Computed values

cubic Ca3PBr3 in Pm-3m, #221 by LDA => electron effective mass m* 0.34 m_0
monoclinic YSbS3 in P21/m, #11 by LDA (remark: doubtful) => electron effective mass m* 0.89 m_0
monoclinic Ag2Li2ZrO4 in C2/m, #12 by r²SCAN => electron effective mass m* 0.46 m_0
tetragonal CuAl3N2S2 in P-4m2, #115 by LAK => electron effective mass m* 0.39 m_0
trigonal MgCdZnO3 in P3m1, #156 by GGA-PBEsol => electron effective mass m* 0.16 m_0
tetragonal GaMoO4F in P4/nmm, #129 by GGA-PBEsol => electron effective mass m* 1.40 m_0
trigonal BaBiAsO6 in P312, #149 by r²SCAN => electron effective mass m* 0.50 m_0
YGaO3 in R-3c by HSE => electron effective mass m* 0.49 m_0